Simulation summary

AcBr6K3 (#12) | r2SCAN0 | theoretical bandgap energy: 6.77 eV